DFT results

formula & space group & case & theory & theoretical energy gap [eV] \\
\hline
triclinic C$_{9}$H$_{3}$BCl$_{4}$F$_{2}$N$_{2}$ & No. 2 & - & HSE06+D3(BJ) & 2.05 \\
hexagonal GaB$_{2}$As$_{3}$ & No. 186 & (0001) in-plane biaxial strain of +0.5% & HSE06 & 0.65 \\
TiIr5 & F-43m & on the lattice of TiCo5 & HSEsol & 0.00 \\
RbSeO4F & P-1 & on the lattice of RbSO4F & HSE06 & 5.21 \\
orthorhombic AgMnTiS$_{4}$ & No. 74 & (001) in-plane biaxial strain of +3% & HSE06 & 0.00 \\
triclinic C$_{4}$H$_{8}$N$_{2}$O$_{2}$Te & No. 2 & - & HISS+SOC & 3.23 \\
tetragonal SnPtNi$_{6}$ & No. 123 & - & WC & 0.00 \\
cubic Pd$_{4}$Mg$_{3}$Al & No. 229 & - & PBEsol & 0.00 \\
orthorhombic Zn$_{3}$MnO$_{4}$ & No. 47 & - & WC & 0.00 \\
rhombohedral Y$_{3}$Sc$_{3}$Al$_{2}$N$_{8}$ & No. 160 & uniaxial strain ε = -1.5% along [1$\bar{1}$00] & HSE06 & 1.04 \\
CaFeNiSi2 & F222 & - & HSE06 & 0.00 \\
triclinic C$_{8}$H$_{8}$O$_{2}$S$_{2}$ & No. 2 & - & HSE06+D3 & 2.06 \\